Calculated properties

Task: estimate the PBEsol result for neutral palladium on the magnesium site ($\mathrm{Pd_{Mg}}$) in SrMgPdZn in R3m (32-atom simulation cell, with respect to the elemental phases).
Answer: formation energy -0.40 eV

Task: estimate the HSE12s result for the CaY$_{3}$Zr$_{2}$N$_{6}$(100) surface in C2/m (14.2 Å slab) (remark: doubtful: it includes the strain energy of another functional's geometry).
Answer: surface energy γ 1.33 J m⁻²

Task: estimate the PBEsol result for Co2Pd2Ni5 in C2/m.
Answer: net magnetic moment μ 0.84 μB per atom

Q: What does HSE06 give for the MnRh$_{2}$Ga(110) surface in Fm$\bar{3}$m (8.4 Å slab)?
A: The calculated energy band gap is 0.00 eV.

Q: What does PET-OMat-S (machine-learned potential) give for magnesium on the silicon site ($\mathrm{Mg_{Si}}$) in SrSi2-type BaSi$_{2}$ (1 out of 16)?
A: The substitutional energy is 0.19 eV.

Task: estimate the r²SCAN+D3(BJ)-ATM result for W2Se3Te in P2/m.
Answer: volume 22.1 A^3/atom

Q: What does TASK give for a sheet of AsSBr in P21/m (1 layer)?
A: The VBM depth below vacuum is 6.46 eV.

Task: estimate the HSE06 result for the (10-10) surface of La3Au2Ag3 in P-62m (12.9 Å film).
Answer: E$_{vac}$ − E$_{F}$ 2.91 eV

Task: estimate the r2SCAN result for La2Zn4InGa3 in P-4m2.
Answer: a-axis lattice constant 4.346 angstrom and lattice parameter c 10.72 angstrom

Task: estimate the HSE06 result for the NbRh(001) surface in P2/m (11.3 Å slab).
Answer: DOS within ~0.2 eV of E$_{F}$ 0.571 states/eV per atom

Q: What does r²SCAN+rVV10 give for a neutral vacancy on the aluminum sublattice ($\mathrm{V_{Al}}$) (next to 6 Al, 3 Cu and 3 Ni) in NiCuAl$_{3}$ in R3m (35-atom simulation cell, with respect to the elemental phases)?
A: The formation energy is 1.80 eV.

Q: What does PET-MAD-S 1.6+D3(BJ) (machine-learned potential) give for Fr$_{5}$Br$_{4}$I in Immm (remark: doubtful: it relaxed to a cell whose proportions differ from the given one's by over 8%)?
A: The volume is 51.2 A^3/atom.